Computed values

borophosphosilicate glass (Si28B6P4O75, B:P:Si = 3:2:14), reaction B-O + HBr → B-Br + H-O of one molecule with one B-O bond, at one 1.37 Å bond between the attacked B (bonded to 3 O) and the leaving O (bonded to 1 B and 1 Si, bond angle 118°), selected for its low transition state | r2SCAN+rVV10 (remark: the glass is a bond-switching model; the attacked bond doesn't fully break) | zero-point correction to the transition-state energy (relative to the free gas and the empty glass): 0.06 eV | zero-point correction to the reaction energy (from the free gas and the empty glass): 0.13 eV
tetragonal HfO2 (P42/nmc) with cation sites 3.12% occupied by Mg and O sites 1.56% vacant for compensation and 3.12% vacant uncompensated, stress-free, Hf31MgO61 SQS supercell, one configuration | r2SCAN+rVV10 (remark: the tetragonal cell is distorted, and is tetragonal only on average; the atoms moved further after the cell was relaxed, which leaves some stress) | effective coordination number of Mg: 4.9 | mean bond length of Mg: 2.072 Å | effective coordination number of Hf: 6.4 | mean bond length of Hf: 2.129 Å | effective coordination number of O: 3.4 | mean bond length of O: 2.130 Å
cyclo[C(CH3)(O)CHCCCH]_ad → CH3C(O)CHCCCH_ad on the (100) surface of Rh | harmonic transition-state theory on rev-vdW-DF2 (remark: this method missed its lab check on barriers) | log10 of the forward rate constant in s⁻¹ (200 °C): 2.7 | log10 of the forward rate constant in s⁻¹ (300 °C): 4.7 | log10 of the forward rate constant in s⁻¹ (400 °C): 6.1 | log10 of the backward rate constant in s⁻¹ (300 °C): -3.0
wurtzite BeO (P63mc), B on Be's site next to a vacancy of Be, in its lowest form at each charge | HSE (remark: not checked against measurements) | transition level above the valence band top at a hydrostatic volume change of -1.5% (0/-1): 1.911 eV | transition level above the valence band top at a hydrostatic volume change of +1.5% (0/-1): 1.870 eV | transition level above the valence band top at -2% biaxial strain in the (001) plane (0/-1): 1.834 eV | transition level above the valence band top at +2% biaxial strain in the (001) plane (0/-1): 1.827 eV | transition level above the valence band top at -1% strain under uniaxial stress along [100] in the most favourable orientation (0/-1): 1.885 eV | transition level above the valence band top at +1% strain under uniaxial stress along [100] in the most favourable orientation (0/-1): 1.876 eV
α-cristobalite SiO2(101) surface with 4.9 single silanol groups per nm², O atom (in C4H10GaO3; bonded to O and C) of the adsorbed product of the step O-GaEt2* + O3 → O-GaEt(OOOEt)* (earlier: GaEt3 binds at O-H and loses Et as C2H6), surface coverage 0.61 nm⁻² | PBEsol ΔSCF on r2SCAN+rVV10 geometries (remark: not checked against measurements; the product may have lower forms) | core-level O 1s binding-energy shift (relative to O bonded to O in gaseous O3): -3.04 eV
isolated slab with 6 metal-atom layers built from bulk antipolar Pbca Hf0.5Zr0.5O2 in the (001) orientation, indexed on a 10.0 × 5.2 × 5.1 Å cell, Hf and Zr in alternate planes, bare, doped with 1 Ti for Hf per 53 Å² cell, dopants in the middle layers | one-shot HSE06 on r2SCAN+rVV10 orbitals and geometries (remark: not checked against measurements) | solution energy (taking up rutile TiO2 and giving off monoclinic HfO2): 0.565 eV per Ti
indium aluminum phosphide (InAl3P4) (P-43m, cubic), substitutional Nb on the Al site, atomically ordered alloy | DD-RSH-CAM | distance from the Nb atom to its nearest neighbour, P (charge +2): 2.40 Å | displacement of the Nb atom from the lattice site (charge +2): 0.02 Å | distance from the Nb atom to its nearest neighbour, P (charge +1): 2.42 Å | displacement of the Nb atom from the lattice site (charge +1): 0.02 Å | distance from the Nb atom to its nearest neighbour, P (charge 0): 2.46 Å | displacement of the Nb atom from the lattice site (charge 0): 0.01 Å
Mo2C (Pbcn), Sb on Mo's site | optB86b-vdW on r2SCAN geometries (remark: not checked against measurements) | solution energy (against bulk Sb and bulk Mo): 4.00 eV
a-As2Se3, one NO molecule | rev-vdW-DF2 on r2SCAN+rVV10 geometries (remark: not checked against measurements; a learned potential made the glass; the search can miss sites where the gas takes an electron or reacts) | solution energy at the lowest site (from the free gas, negative if bound, median over 5 cells): -0.37 eV
hydroxylated m-ZrO2(-111) slab with 4.5 bridge-bonded OH per nm² of surface, C atom (bonded to H, O and 2 C) of intact adsorbed AlMe2(OiPr), surface coverage 0.75 nm⁻² | r2SCAN+rVV10 (remark: a bond of the surface opens) | bond length C-H: 1.10 Å | bond length C-O: 1.45 Å | bond length C-C: 1.52 Å | height above the adsorbate-free surface's top heavy atom: 1.8 Å
gas-phase reaction Hf(MeCp)2(CH3)2 + cyclo[NHSiH2NHSiH2] → Hf(NHSiH2NHSiH2CH3)(MeCp)2(CH3), second reactant: a molecular model of a silazane ring of two Si; surface modeled: silicon nitride | ωB97M-V//ωB97X-D3(BJ) (remark: not checked against measurements; a structure keeps a stray imaginary mode) | activation enthalpy at 298 K (from separated reactants, singlet path): 45.9 kJ/mol
solid Cr(C7H5F3)(CO)3 (C7H5F3 has SMILES FC(F)(F)c1ccccc1), molecular crystal in the P21/c structure, primitive cell of 4 formula units | PBE0-D4//rev-vdW-DF2 (remark: the same calculation in rev-vdW-DF2 missed its lab check on differences between like compounds; a free molecule wasn't fully relaxed) | static sublimation energy (no vibrations): 95.9 kJ/mol | sublimation enthalpy at 298 K: 89.8 kJ/mol | D4 dispersion part of the static sublimation energy: 86.2 kJ/mol
H interstitial near the Ge(111) interface with GeO2, 1.5 Å into the amorphous GeO2 from interface 1, bonded to 1 O at charge +1, bonded to 1 O at charge -1, Fermi level at the VBM of Ge, against H2 molecules | r²SCAN (remark: one site in one model; not checked against measurements) | formation energy (charge +1): 0.00 eV
diamond-cubic germanium, C on a lattice site next to the H interstitial, at the measured lattice, charge 0, spin 1/2, about C3v symmetry, nucleus: Ge with 1 H at 2.17 Å and 3 Ge at 2.41 to 2.42 Å, with the most spin | DD-PBE0 on HSE06 geometries (remark: the isotropic part lacks core polarization) | isotropic ⁷³Ge hyperfine coupling a: -50.5 MHz | axial ⁷³Ge hyperfine coupling b (A∥ = a + 2b): -24.3 MHz
hydroxylated α-Al2O3(1-102), with 4.1 terminal OH and 4.1 bridging OH per nm², surface O atom (bonded to H and Al, and to Hf of the adsorbate; accepting an H bond from O; level with the adsorbate-free surface's top heavy atom) beside intact adsorbed HfCl4, coverage 0.82 per nm² | HSE06 ΔSCF on r2SCAN+rVV10 geometries (remark: its lab check passed, but had no case like this; a bond of the surface opens) | core-level O 1s binding energy (from the vacuum level of the adsorbate-free surface, calibrated to one measured line): 536.84 eV | core-level O 1s binding-energy shift (relative to the substrate's own line): 1.08 eV
cubic-derived (Fm-3m) HfO2 (111) film with 5 layers of metal ions and vacuum on both sides, double-sided H2O adsorption, 2 per side per 44 Å² cell | LDA on r2SCAN+rVV10 geometries (remark: not checked against measurements; the film left that phase as it relaxed, and what it became depends on the search; sensitive to the arrangement of H) | magnitude of the difference between its faces' vacuum levels: 0.82 eV
bare Pd(111), C atom (in C2H6Al; bonded to 3 H and Al, and to Pd of the surface) of the adsorbed product of the step AlMe3 → AlMe2* + Me*, coverage 0.95 per nm² | r2SCAN ΔSCF on r2SCAN+rVV10 geometries (remark: its lab check passed, but had no case like this; the product may have lower forms) | core-level C 1s binding energy (from the Fermi level, calibrated to one measured line): 283.39 eV
initially bare rutile SnO2(110), after replacing 2.3 O per nm² by 2 Br each, removal of one surface atom as SnBr4(g), 1.29 nm² cell | RPBE//r2SCAN+rVV10 (remark: not checked against measurements; an upper bound; sensitive to the slab's thickness) | removal energy (at the easiest site found, with any ligands taken from the surface): 3.94 eV
titanium aluminum nitride (Ti2AlN) (P6_3/mmc, hexagonal), Cl trapped at a vacancy of Al, Cl coordinated by 3 Ti | r²SCAN | Bader charge of Cl: -0.97 e | Bader volume of Cl: 20.0 Å³
HfSiO4 (I41/amd), Y on Hf's site next to Y on Hf's site, charge 0, spin 1, about C2h symmetry, nucleus: Hf with 8 O at 2.10 to 2.30 Å, 4.14 Å from the atom with the most spin, mean of 2 alike | r2SCAN on HSE06 geometries | net spin on the atom (in its Voronoi cell): -0.001 electrons
hydroxylated wz-ZnO(10-10) surface bearing 3.0 terminal and 3.0 bridging OH plus 3.0 H2O per nm², reaction O-H* + SiH(NMe2)3 → O-SiH(NMe2)2* + HNMe2 (first ligand exchange), A = 1.34 nm² per surface cell | HSE06-D3(BJ)//r2SCAN+rVV10 (remark: r2SCAN+rVV10 missed its lab check on barriers; a higher saddle may lie on the way; a lower path may exist; the by-product is still bonded) | reverse barrier (from the adsorbed products): 0.19 eV
bare tetragonal SrTiO3(001), SrO-ended, etch step SF6(g) → 2 F (each on 2 Sr) + SF4 (on 1 Sr), where the SF4 is held only through its F, with no bond from its S to the surface (SF6 breaking its S-F bond), 1.21 nm² cell | transition-state theory on HSE06-D3(BJ)//r2SCAN+rVV10 (remark: not checked against measurements; a spin crossing wasn't calculated) | log10 of the rate of crossing the barrier in s⁻¹ (from the gas at 1 Torr, per free site, 25 °C): -7.7 | log10 of the rate of crossing the barrier in s⁻¹ (from the gas at 1 Torr, per free site, 250 °C): -2.6 | log10 of the rate of crossing the barrier in s⁻¹ (from the gas at 1 Torr, per free site, 600 °C): 0.4 | log10 of the rate constant of crossing the barrier in s⁻¹ (from the adsorbed state, 25 °C): -2.1 | log10 of the rate constant of crossing the barrier in s⁻¹ (from the adsorbed state, 250 °C): 4.8 | log10 of the rate constant of crossing the barrier in s⁻¹ (from the adsorbed state, 600 °C): 8.6
interstitial O atom in the vicinity of the a-HfO2/a-Al2O3 interface, a-Al2O3 side, 1.7 Å from interface 1, nearest neighbors 2 Al and 1 Hf (q = +2), 3 Al (q = -2) | HSE (remark: one site in one model; shallow levels aren't counted; includes a wider rearrangement of the stack; the defect moves or rebonds away from this site; its depth differs with its charge) | stable charge with the Fermi level at the VBM of amorphous HfO2: 2 e | stable charge with the Fermi level at the CBM of amorphous HfO2: -2 e
Al(CH3)3 adsorbed on aluminum-terminated Al3Ti(110) after deposition of 17.1 at./nm² of aluminum, in-plane cell area 1.4 nm² | rev-vdW-DF2 | shortest bond from adsorbate Al to surface Al: 2.71 Å | shortest bond from adsorbate C to surface Al: 2.17 Å | longest Al-C bond length within the adsorbate: 2.20 Å
a-InGaO (In:Ga = 1:1), O atom (bonded to 3 In at 2.04 to 2.11 Å), defect-free, melt-quenched sample 5 | HSE06 on r2SCAN geometries (remark: such values missed their lab check; a learned potential made the glass) | quadrupole coupling C_Q of ¹⁷O: 4.31 MHz
TaBr5(g) + 5/3 (CH3)3CNH2(g) → TaN(s) + 5/3 CH3C(CH2)CH3(g) + 1/3 N2(g) + 5 HBr(g) | RPBE//rev-vdW-DF2 (remark: this method missed its lab check, putting depositions too far uphill) | electronic reaction energy: 3.67 eV | reaction free energy with each gas at 1 bar (200 °C): 0.09 eV | reaction free energy with each gas at 1 bar (300 °C): -0.51 eV | reaction free energy with each gas at 1 bar (400 °C): -1.10 eV
additional S atom in a-WSi2, in one cell, at the highest saddle of the easiest endless path, with nearby atoms Si 2.11, Si 2.12, Si 2.34, W 2.72 Å away | r²SCAN (remark: a learned potential made the glass) | imaginary vibrational frequency of S in the fixed host (lowest of three modes): 52 cm⁻¹ | vibrational frequency of S in the fixed host (middle of three modes): 292 cm⁻¹ | vibrational frequency of S in the fixed host (highest of three modes): 400 cm⁻¹
a-GaZnO (Ga:Zn = 5:1), O atom (of a hydroxyl; neighbours Ga at 1.90 Å (which has 4 O), Ga at 2.01 Å (5 O); H at 1.001 Å; 1.0 Å from the defect) at interstitial H (charge -1; as a hydroxyl; nearest metals Ga at 2.3 Å, Ga at 2.4 Å, Ga at 2.6 Å, Zn at 2.7 Å and Ga at 3.1 Å) | r²SCAN (remark: not checked against measurements; a learned potential made the glass; metals trap two of the electrons; without the cell's charged background, about 0.2 eV higher per unit of positive charge; with the core hole its sign may differ) | initial-state O 1s binding-energy shift (relative to its element's mean in the defect-free film): 0.30 eV | initial-state O 1s binding-energy shift (relative to the same atom without the defect): 0.25 eV
RhSi (rhodium silicide) (Pnma, orthorhombic), Cl trapped at a vacancy of Rh, Cl coordination: 4 Si + 1 Rh | r²SCAN | Bader charge of Cl: -0.84 e | Bader volume of Cl: 17.0 Å³
HfZrO4 (HZO) (Pc, monoclinic), substitutional W on the Hf site next to the H interstitial, polar orthorhombic phase, Hf and Zr in alternate (001) planes, charge 0, spin 1/2, about C1 symmetry, nucleus: Hf with 7 O at 2.04 to 2.28 Å, 3.82 Å from the atom with the most spin | DD-PBE0 on HSE06 geometries (remark: hardly checked against measurements for such a metal; the isotropic part lacks core polarization) | isotropic ¹⁷⁷Hf hyperfine coupling a: 6.81 MHz | axial ¹⁷⁷Hf hyperfine coupling b (A∥ = a + 2b): 0.48 MHz
wet chemical oxidation of the Si-Si bond in silicon (cluster model Si(OH)3-Si(SiH3)3) by aqueous HO2⁻, microsolvated by 3 additional H2O, c(etchant) = 1 mol/L, oxidation in multiple steps | ωB97M-V/C-PCM//B3LYP-D4 (remark: this method missed its lab check; the change with temperature is unreliable) | log10 of the Eyring rate per bond in s⁻¹ (80 °C, 1 mol/L of etchant): 6.8
a regular Si atom (as a self-trapping site) near the interface of HfO2/SiO2 on Si(001) (model 2), 2.3 Å into the amorphous SiO2 from interface 3, the second interface of SiO2 with HfO2, at a site bonded to 4 O, Fermi level at the VBM of Si | HSE (remark: one site in one model; not checked against measurements) | formation energy from the neutral site as built (charge 0): 0.00 eV